a free-standing (001) film of 4 cation layers cut from polar orthorhombic (Pca21) Hf0.5Zr0.5O2 (polar axis c, Hf and Zr in alternate planes, 1×2 cell, with 1 × (O²⁻ added on the positive face and O²⁻ taken off on the negative face) per 53 Å² cell) was studied in r²SCAN+rVV10 (remark: not checked against measurements; it may have no barrier to the lower form; only metastable), where its surface energy per unit area (mean of both faces) equals 2.24 J m⁻², its relative energy with the bulk monoclinic (P21/c) phase set to zero equals 964.7 meV per cation, its excess energy over the most stable geometry identified for the same slab equals 113 meV per cation and its vacuum level step across the film (positive-polarization side minus negative-polarization side) equals 0.72 eV.
Within LDA on r²SCAN+rVV10 geometries, an isolated slab with 8 metal-atom layers built from bulk P42/nmc ZrO₂ in the (100) orientation (both surfaces with 3 × (2 F in place of one O) per 37 Å² cell each, indexed to a 3.6 Å × 3.6 Å × 5.2 Å cell) (remark: not checked against measurements; it may have no barrier to the lower form; only metastable) is found to have a surface energy per unit area (mean of both faces, relative to the crystal and free HF and H2O at 0 K) of -0.83 J m⁻², a total energy referenced to the monoclinic (P21/c) bulk crystal and isolated HF and H₂O at T = 0 K of -187.7 meV per cation and an absolute value of the vacuum-level discontinuity across the film of 0.11 eV.
Within HSE06 on r²SCAN+rVV10 geometries, a polar o-phase (Pca21) HfO₂ (110) film with 8 layers of metal ions and vacuum on both sides (polar axis ∥ c, biaxial strain ε = +3%, uncapped) (remark: not checked against measurements) is found to have a surface energy per unit area (mean of both faces, relative to the equally strained crystal) of 1.51 J m⁻², an energy relative to the unstrained bulk monoclinic (P21/c) phase of 600.2 meV per cation, a total energy of the uncleaved crystal at matching strain relative to that of undeformed monoclinic bulk (space group P21/c) of 144.5 meV per cation and an absolute value of the vacuum-level discontinuity across the film of 0.00 eV.
Within PBEsol on r²SCAN+rVV10 geometries, I41/amd TiO₂ (anatase) as a freestanding (101) slab 4 cation layers thick (2×1 surface unit cell, area 39 Å², NH₃ adsorbed on both sides, 1 on each) (remark: not checked against measurements) is found to have a surface energy per unit area (mean of both faces, relative to the crystal and free NH3 at 0 K) of 0.17 J m⁻² and a total-energy change on adsorption per NH₃ added to the pristine slab (negative if stabilizing) of -1.008 eV.